Computed values

1. Sr4CuCoN4 in No. 12, (1 0 0) surface plane, 18.6 Å thick layer: GGA-PBEsol γ_surf 0.67 J/m^2
2. Ga2NP in No. 160, (11-20) surface plane, 7.0 Å thick layer: GGA-PBEsol γ_surf 0.57 J/m^2
3. Sn2SSe in R-3m, (11-20) surface, 6.2 Å film: optB88-vdW (remark: doubtful: it includes the strain energy of another functional's geometry) γ_surf 0.63 J/m^2
4. Li2IrReO6 in No. 148, (11-20) surface plane, 7.7 Å thick layer: GGA-PBE γ_surf 1.20 J/m^2